Cs2VCl4F2 (C2/m)
functional: r2SCAN+U+rVV10
electron density of states mass: 22 m_e
effective density of conduction states at 300 K: 2.5e+21 per cm³
distance to the next conduction band of its spin: 0.00 eV
hole mass: 12 m_e
hole density of states mass: 7.5 m_e
effective density of valence states at 300 K: 5.1e+20 per cm³

MoAl (P4/nmm)
functional: r2SCAN meta-GGA
states at the Fermi level: 0.43 per eV per atom

Ca3Pd4Bi2As2 (P-3m1)
functional: r2SCAN meta-GGA
nearest neighbours (Pd–As): 2.65 Å
nearest neighbours (Pd–Bi): 2.76 Å
nearest neighbours (Ca–Pd): 2.98 Å

YMnB (P4/nmm)
functional: r2SCAN+rVV10
net moment: 0.69 μB/atom